First-principles data

the gas-phase dissociative electron attachment e⁻ + HfCl2(NEt2) → HfCl2 + NEt2⁻ was studied in B2GP-PLYP-D3(BJ)//ωB97X-D3(BJ) (remark: not checked against measurements; spin-contaminated), where its thermochemical threshold energy at 0 K equals 3.54 eV.

Si on N's site in wurtzite GaN [P63mc] (charge -1, C3v symmetry) was studied in PBEsol at r2SCAN's lattice, where its mean distance from Si to 4 Ga neighbours (for the defect's Si) equals 2.197 Å.

Within r2SCAN-D4//ωB97X-D3(BJ), the gas-phase DEA process e⁻ + P(NH2) → P + NH2⁻ (remark: not checked against measurements; a ground state's spin is unsure) is found to have a thermochemical threshold energy at 0 K of 2.58 eV.

the gas-phase reaction NiCl2 + N2H4 → Ni(NH2NH)Cl + HCl was studied in collision-limit rate theory on ωB97M-V//ωB97X-D3(BJ) (remark: this method missed its lab check on rates; no saddle was found, and the real rate may be far lower; a ground state's spin is unsure; the pair may be trapped as a complex), where its log10 of an upper bound on the rate constant in cm³ molecule⁻¹ s⁻¹ (100 °C, high-pressure limit) equals -15.9, its log10 of an upper bound on the rate constant in cm³ molecule⁻¹ s⁻¹ (200 °C, high-pressure limit) equals -14.3, its log10 of an upper bound on the rate constant in cm³ molecule⁻¹ s⁻¹ (300 °C, high-pressure limit) equals -13.2 and its log10 of an upper bound on the rate constant in cm³ molecule⁻¹ s⁻¹ (400 °C, high-pressure limit) equals -12.5.

gaseous CBr3 (name: tribromomethyl radical) was studied in ωB97M-V//ωB97X-D3(BJ), where its Br 4p share of the extra electron's orbital in the relaxed anion equals 42 %, its C 2p share of the extra electron's orbital in the relaxed anion equals 35 %, its C 2s share of the extra electron's orbital in the relaxed anion equals 20 % and its root-mean-square radius of the extra electron's orbital in the relaxed anion equals 1.9 Å.

Within B2GP-PLYP-D3(BJ)//ωB97X-D3(BJ), the gas-phase dissociative ionization e⁻ + Si(tBu)F3 → Si(tBu)F2 + F⁺ + 2 e⁻ (remark: not checked against measurements) is found to have a thermochemical threshold energy at 0 K of 24.31 eV.

Within DFT (PBEsol), ScIrGe [Pnma] (r2SCAN structure, axes b < a < c) is found to have a mean Fermi velocity of 3.06 ×10⁵ m/s.

Within DFT (PBEsol), Be-alloyed rock-salt MgO containing 2 Be in place of Mg per 16 formula units (one quasi-random cell, (111) film clamped to the lattice of TiN, space group P1, pseudocubic axes a ≤ b ≤ c, single domain at 0 K and fixed strain) (remark: not checked against measurements; r2SCAN+rVV10 misses the rise in permittivity seen in real (Be,Mg)O films) is found to have a permittivity between fields of ±1 MV/cm (normal to the film) of 10.2, a polarization induced by 1 MV/cm (normal to the film) of 0.81 μC/cm² and an energy density stored at 1 MV/cm (normal to the film) of 0.41 J/cm³.

a single Cu adatom on Ta(110) with Ru in a quarter of its top layer was studied in r2SCAN+rVV10 (remark: the added element's arrangement is assumed), where its distance to the nearest Ru atom (at its lowest site) equals 2.49 Å, its height above the clean surface's outermost atom (at its lowest site) equals 1.74 Å, its Bader charge (at its lowest site) equals -0.34 e and its magnitude of its Hirshfeld spin moment (at its lowest site) equals 0.00 μB.

gas-phase negative ion formation via e⁻ + RuOF2 → RuF2 + O⁻ was studied in r2SCAN-D4//ωB97X-D3(BJ) (remark: not checked against measurements), where its thermochemical threshold energy at 0 K equals 2.97 eV.

Si-O hydrolysis aided by H2PO4⁻ (aqueous, SiO2 modeled as the cluster SiF3-OSiH3) (3 additional explicit H₂O, etchant at 1 mol L⁻¹, associative reaction path) was studied in r2SCAN-D4/SMD//B3LYP-D4 (remark: this method missed its lab check; in ωB97M-V/SMD it lies below a neighboring minimum, so is no barrier from that side), where its Gibbs energy of the second transition state relative to the separated reactants (2 H transfers, 25 °C) equals -10.0 kJ/mol and its Gibbs energy of the third transition state relative to the separated reactants (H transfer, 25 °C) equals 3.5 kJ/mol.

Within optB88-vdW//r2SCAN+rVV10, the reaction HfCp(NMe2)3 → Hf(C5H5)(NMe2)2* + NMe2* (HfCp(NMe2)3 = (cyclopentadienyl)tris(dimethylamido)hafnium) at a full inhibitor layer of benzaldehyde (bound by benzaldehyde → C7H5O* + ½ H2; 2.5 per nm²) on clean (0001) facet of Ru (in-plane cell area 1.57 nm²) (remark: not checked against measurements; the inhibitors move aside, over an unknown barrier) is found to have a reaction energy (from the separated reactants to the adsorbed products) of 0.97 eV.

Within DFT (r2SCAN), the bound H–vacancy pair, with the vacancy on the Ta site, in TaC (tantalum carbide) [No. 225] (H at a site neighboring 1 C) (remark: not checked against measurements) is found to have a binding energy of interstitial H to the vacancy (positive if they attract, without zero-point energy) of 1.82 eV and a binding energy of interstitial H to the vacancy (positive if they attract, with zero-point energy) of 1.86 eV.

Within r2SCAN+rVV10//rev-vdW-DF2, CH2CC on Si-terminated MnP-type RhSi(011), axes b < a < c (remark: the same calculation in rev-vdW-DF2 missed its lab check) is found to have a formation energy (against CH4(g) and H2(g)) of 5.06 eV.

The reaction PH2* + H* → PH* + H2(g) (elimination from an adsorbed fragment; the group's H leaves with the other site's H, and its P atom bonds to that site) at neighbouring atoms of two dimers in one row (Ge-PH2 and Ge-H) on otherwise H-covered Si(001)-2×1 (2.36 nm² cell) was studied in transition-state theory on r2SCAN+rVV10 (remark: not checked against measurements; a spin crossing wasn't calculated), where its log10 of the rate constant of crossing the barrier in s⁻¹ (400 °C) equals -0.6, its log10 of the rate constant of crossing the barrier in s⁻¹ (600 °C) equals 3.0, its log10 of the rate constant of crossing the barrier in s⁻¹ (800 °C) equals 5.3 and its log10 of the rate constant of crossing the barrier in s⁻¹ (1000 °C) equals 6.9.

the coincidence interface of Cu(001) with TiN(001) (lattices matched 13:9 by surface cells, in-plane rotation 33.7°, TiN lattice strained to fit by 1.5% and 1.5%) was studied in DFT (PBEsol) (remark: the same calculation in r2SCAN missed its lab check; an idealized interface), where its work of adhesion equals 1.44 J/m² and its work of separation (each face keeping its interfacial atoms) equals 1.57 J/m².

Within LAK with a full core hole on r2SCAN geometries, an O atom (neighbours Zn at 2.00 Å (which has 5 O), Ga at 2.00 Å (5 O), Zn at 2.01 Å (4 O), Zn at 2.04 Å (5 O)) in amorphous In-Ga-Zn oxide (In:Ga:Zn = 1:3:2) (defect-free, quenched sample 4, rearranged to a lower form, 1 eV broadening, energy scale calibrated to ZnO's measured peak) (remark: not checked against measurements; a learned potential made the glass) is found to have a peak cross-section of the O K-edge absorption (1st of 3 peaks) of 0.98 Mb, a peak cross-section of the O K-edge absorption (2nd of 3 peaks) of 0.75 Mb and a peak cross-section of the O K-edge absorption (3rd of 3 peaks) of 0.93 Mb.

Within ωB97M-V//ωB97X-D3(BJ), gas-phase negative ion formation via e⁻ + GaClBr2 → GaClBr + Br⁻ (remark: not checked against measurements) is found to have a thermochemical threshold energy at 0 K of 0.20 eV.

Within HSE06 on r2SCAN geometries, a Ga atom (neighbours O at 1.82, 1.84 and 1.86 Å; H at 1.60 Å; nearest metal Ga at 3.09 Å; 1.6 Å from the defect) at an O vacancy holding one H (charge +1; as H on metal; the missing O was bonded to 2 In and 1 Ga; nearest metals Ga at 1.8 Å, In at 2.3 Å, In at 2.4 Å, Ga at 3.3 Å and In at 3.4 Å) in low-density a-InGaZnO4 (ρ = 5.24 g/cm³) (remark: such values missed their lab check; a learned potential made the glass) is found to have a quadrupole coupling C_Q of ⁷¹Ga of 15.6 MHz and a field-gradient asymmetry η of 0.87.

One CO2 molecule in silicon oxycarbide (amorphous, 9 at% C, 0 at% H, model formula Si42C10O64) (lowest-energy interstitial site of one cell, centre 2.9 Å from the nearest pristine host atom, shortest contact with the host C···O 2.88 Å) was studied in r2SCAN on r2SCAN+rVV10 geometries (remark: not checked against measurements; the glass is a bond-switching model; for the intact gas, which may also react with the glass), where its solution energy (from the free gas, negative if bound) equals -0.23 eV.

The reaction Hf-O + H2O → Hf-OH + H-O of one molecule with one Hf-O bond in HfAl2O5 glass (one scissile bond of 2.07 Å picked for a low-energy TS, attacked Hf centre bearing 7 O, departing O bearing 2 Al and 1 Hf at 103° and 104° to the scissile bond) was studied in transition-state theory on r2SCAN+rVV10 (remark: not checked against measurements; a learned potential made the glass; other bonds change too; the attacked bond doesn't fully break; no tunnelling or back reaction), where its log10 of the prefactor in s⁻¹ (including the zero-point term, 25 °C) equals 14.7, its log10 of the prefactor in s⁻¹ (including the zero-point term, 400 °C) equals 13.7 and its log10 of the prefactor in s⁻¹ (including the zero-point term, 900 °C) equals 13.5.

Within DFT (r2SCAN), the 12 non-hydroxyl O atoms (those within 4 Å of the defect) at interstitial H (charge -1; as a hydroxyl; nearest metals Ga at 2.4 Å, Zn at 2.4 Å, Ga at 2.6 Å, In at 2.8 Å and Zn at 2.9 Å) in amorphous In-Ga-Zn-O (In:Ga:Zn = 2:2:1) (remark: not checked against measurements; a learned potential made the glass; it may ionize in a larger cell; metals trap two of the electrons, and in HSE06 such forms are almost never as stable as charge +1; without the cell's charged background, about 0.2 eV higher per unit of positive charge) is found to have a mean initial-state O 1s binding-energy shift (relative to the same atoms without the defect) of -0.04 eV.

A Ti atom (bonded to 3 O at 1.83 to 1.98 Å and 2 N at 2.05 to 2.08 Å; 0.8 Å outside the electrode's outer plane) in a stack of monoclinic HfO2(010) between TiN(001) electrodes with 7.5 more O per nm² was studied in r2SCAN ΔSCF (remark: atoms' shifts narrowly missed their lab check; one small model of the interface), where its core-level Ti 2p3/2 binding energy (from the Fermi level, calibrated to one measured line) equals 456.40 eV and its core-level Ti 2p binding-energy shift (relative to the mean line inside the electrode) equals 1.26 eV.

Within scalar-relativistic LDA, an isolated pair of neutral Sr and La atoms (lowest electronic state found, relative to the separate atoms) (remark: not checked against measurements) is found to have an interaction energy (0.35 Å apart) of 8236.1 eV, an interaction energy (0.4 Å apart) of 5629.0 eV, an interaction energy (0.45 Å apart) of 4021.4 eV, an interaction energy (0.5 Å apart) of 2976.9 eV, an interaction energy (0.6 Å apart) of 1715.6 eV and an interaction energy (0.7 Å apart) of 1002.2 eV.

the gas-phase dissociative electron attachment e⁻ + AlCl2(NEtMe) → AlCl(NEtMe)⁻ + Cl was studied in ωB97M-V//ωB97X-D3(BJ) (remark: not checked against measurements), where its thermochemical threshold energy at 0 K equals 3.34 eV.

An Au atom occupying a Si lattice site in MoSi2 (molybdenum disilicide) [No. 139] (rich conditions defined by equilibrium with the elemental solids or by vacancy formation energies falling to zero, other intermetallic or compound phases disregarded) was studied in DFT (r2SCAN) (remark: not checked against measurements; may not be converged with the cell's size), where its solution energy (Mo-rich, Au from bulk Au) equals 2.17 eV and its solution energy (Si-rich, Au from bulk Au) equals 2.88 eV.

Within TASK, O_i in the interfacial region of SiO2 on Si(110) (2.0 Å into the Si from interface 1, bonded to 2 Si at charge 0) (remark: one site in one model; shallow levels aren't counted) is found to have a stable charge across the gap of Si of 0.00 e.

An O atom (bonded to 3 In and 1 Zn at 2.07 to 2.18 Å) in amorphous In-Ga-Zn oxide (In:Ga:Zn = 5:1:3) (defect-free, quenched sample 4) was studied in DFT (r2SCAN) (remark: such values missed their lab check; a learned potential made the glass; the sign means little, as η is near 1), where its quadrupole coupling C_Q of ¹⁷O equals -2.19 MHz and its field-gradient asymmetry η equals 0.98.

Within PBE0-D3(BJ)//ωB97X-D3(BJ), H atom elimination from SnH2 upon gas-phase electron capture to leave the SnH⁻ anion (remark: not checked against measurements) is found to have a thermochemical threshold energy at 0 K of 1.28 eV.

Within HSE06+rVV10 on r2SCAN+rVV10 geometries, one Ru atom on free-standing monolayer h-BN with a single N vacancy (remark: not checked against measurements; leaving the opening costs more) is found to have a barrier to pass through the sheet from where it lands (from above) of 4.06 eV and a barrier to pass through the sheet from where it lands (from below) of 4.06 eV.

Within RPBE on rescaled rev-vdW-DF2 geometries, substitutional Br at the Si site 4.2 Å below the Ru/Si-terminated CsCl-type RuSi(110) surface (remark: the same calculation in rev-vdW-DF2 missed its lab check on pure metals) is found to have a substitution energy (Br taken from gaseous HBr minus ½ H2, Si returned to solid Si) of 5.50 eV.

the reaction HI* → H* + I* on Al-terminated θ-CuAl2(001) precovered with 10.9 F per nm² (slab cell with a surface area of 1.46 nm²) was studied in RPBE//rev-vdW-DF2 (remark: not checked against measurements; the surface itself rearranges; the layer rearranges into a lower form than its reference; the layer has a lower arrangement that the search missed; the search may have missed a lower arrangement of the layer; may include a further rebuilding of the surface), where its reaction energy (each species adsorbed separately) equals -2.00 eV.